Within PBEsol, I substituting for Cl in K3YCl6 (space group R-3) (1 in 18) is found to have a substitution energy of 0.94 eV.
Within PBEsol, a neutral Te antisite on the Se site (next to 5 Pb and 1 Sn) in orthorhombic SnPb3Se3Te (space group Amm2) (calculated in a cell of 32 atoms) is found to have a computed gap between the highest occupied and lowest unoccupied levels of 0.031 eV.
monoclinic NiS6F2 (space group C2/m) was studied in rVV10 (remark: not the ground state), where its maximum local spin moment equals 1.541 μB.
Within HSE06, Re on the Ta site in monoclinic NbTaO5 (space group Cc) (1 of 4 replaced) is found to have a computed width of the largest electronic gap close to EF of 1.564 eV, a computed gap between the highest occupied and lowest unoccupied levels of 1.564 eV and a total spin moment ms of the cell of 2 μB.
Within r2SCAN, a neutral missing Zn atom in tetragonal Ga2ZnCu9 (space group P4/mmm) (calculated in a cell of 48 atoms) is found to have an average outward displacement of the defect's nearest neighbors of -0.043 angstrom and a greatest distance moved by any host atom of 0.045 angstrom.
The (11-20) surface of BeZnTe2 (space group P3m1) (10.3 Å film) was studied in HSE12s, where its electron affinity (EA) equals 3.11 eV.
A neutral missing C atom in hexagonal GaAuCr4C2 (space group P-6m2) (32-atom supercell, elemental reference states) was studied in PBEsol, where its ΔEf equals 0.75 eV.
Within HISS, the (001) facet of monoclinic Sn3InAg (space group C2/m) (11.6 Å thick film) (remark: doubtful: it includes the strain energy of another functional's geometry) is found to have a specific surface energy of 0.43 J m-2.
Mn on the Cu site in tetragonal Cu2MgBa2 (space group P4/mbm) (12.5% Mn doping) was studied in r2SCAN, where its average DOS within approximately ±0.4 eV of the Fermi level equals 0.730 states/eV per atom, its near-EF spin polarization equals -7.55 %, its total spin moment ms of the cell equals 4.003 μB and its maximum local spin moment equals 4.308 μB.
A (001) slab of CoTi (approximately 8 Å thick, with Ir on the outermost Co sites) was studied in HSE12, where its computed bandgap equals 0.00 eV.
trigonal VHf2S4Se2 (space group P-3m1) was studied in r²SCAN+D3(BJ), where its a-axis lattice constant equals 3.568 angstrom and its length of lattice vector c equals 17.80 angstrom.
Within r2SCAN, monoclinic ordered Al1.5Ga0.5Se2Te0.5S0.5 (space group Pm) is found to have an atomic volume of 28.1 Å3/atom.
Within LDA, trigonal SnZrS2Te2 (space group P-3m1) is found to have an average DOS within approximately ±0.4 eV of the Fermi level of 0.454 states/eV per atom.
monoclinic Al10Cu2Pt3 (space group C2/m) was studied in r²SCAN+SOC (remark: doubtful), where its average DOS within approximately ±0.4 eV of the Fermi level equals 0.345 states/eV per atom.
Within r²SCAN+rVV10, a neutral missing Si atom in cubic TiSiO4 (space group F-43m) (calculated in a cell of 24 atoms) is found to have a total spin moment ms of the cell of 4 μB and a maximum local spin moment of 0.791 μB.
Within v2-sregTM, orthorhombic InRu3Sc2 (space group Cmmm) is found to have an average DOS within approximately ±0.4 eV of the Fermi level of 0.937 states/eV per atom.
Within rev-vdW-DF2, Pb on the Si site in tetragonal Re4YSi2 (space group P42/mnm) (1 of 8 replaced) (remark: doubtful: it includes the strain energy of another functional's geometry) is found to have a substitution energy of 4.33 eV.
Within PBEsol, Ta5Nb3N6 (space group C2/m) is found to have a B0 of 321 GPa.
Within LDA, orthorhombic Y3AsP2O12 (space group C222) (remark: doubtful: it includes the strain energy of another functional's geometry) is found to have a formation energy referenced to the P6222 phases of YPO4 and YAsO4 of 1.544 meV/atom.
orthorhombic Rh5La2B4 (space group Fmmm) was studied in PBEsol, where its average DOS within approximately ±0.4 eV of the Fermi level equals 0.345 states/eV per atom.
Neutral interstitial Rh in tetragonal AgRh2Se4 (space group I41/amd) (calculated in a cell of 28 atoms) was studied in SCAN+rVV10, where its average DOS within approximately ±0.4 eV of the Fermi level equals 0.356 states/eV per atom.
Within GW (G₀W₀@r²SCAN), triclinic Mo2CuYO8 (space group P-1) (remark: doubtful: the cell's symmetry or starting geometry may have kept it from a lower structure) is found to have an E_onset (α = 10 μm⁻¹) of 2.284 eV, an optical reflectance for 589 nm light of 25.83 %, a refractive index at 589 nm of 3.053 and an extinction coefficient k at 589 nm of 0.197.
Zr on the W site (next to 1 Ge and 9 Si) in orthorhombic ordered W0.75Mo0.25Ge0.25Si1.75 (space group Imm2) (1 of 9 replaced) was studied in r2SCAN, where its average DOS within approximately ±0.4 eV of the Fermi level equals 0.197 states/eV per atom.
Within HISS, the (100) facet of tetragonal Zr3MgN4 (space group I4/mmm) (9.0 Å thick film) is found to have a computed bandgap of 0.00 eV.
Within HSE06, BaSr2Lu4O9 (space group R3) is found to have a computed bandgap of 5.05 eV.
Li2CO3 (space group P63/mmc) was studied in BLYP (remark: doubtful: it includes the strain energy of another functional's geometry), where its E_form equals -1.85 eV/atom. Measurements on Li2CO3 (monoclinic, C2/c) find a formation enthalpy of -1215.5 kJ/mol (298 K).
Within WC, the (100) surface of Ba4LaO5 (space group I4) (4.3 Å film) is found to have a work function of 0.61 eV.
Within HSE06, the (010) facet of monoclinic Sc2Ge2Se5 (space group Cm) (10.9 Å thick film) is found to have a specific surface energy of 0.17 J m-2.
Within mTASK, a neutral Pt antisite on the Ga site in tetragonal GaNiPt2 (space group P4/mmm) (calculated in a cell of 32 atoms) is found to have an average DOS within approximately ±0.4 eV of the Fermi level of 0.586 states/eV per atom, a near-EF spin polarization of -54.97 %, a total spin moment ms of the cell of 8.903 μB and a maximum local spin moment of 0.880 μB.
O on the N site in hexagonal ordered Hf2In0.5Ga0.5N (space group P-6m2) (1 of 8 replaced) was studied in PBEsol, where its average DOS within approximately ±0.4 eV of the Fermi level equals 0.340 states/eV per atom.
Within PBEsol, Se on the Cl site (next to 2 Cd and 2 Sr) in monoclinic CdPbSrO2Cl2 (space group Cm) (1 of 8 replaced) is found to have a substitution energy of 2.55 eV.
A neutral Pd antisite on the Lu site in trigonal PdLuAs (space group P31m) (27-atom supercell, elemental reference states) was studied in AM05 (remark: doubtful: it includes the strain energy of another functional's geometry), where its ΔEf equals 3.01 eV.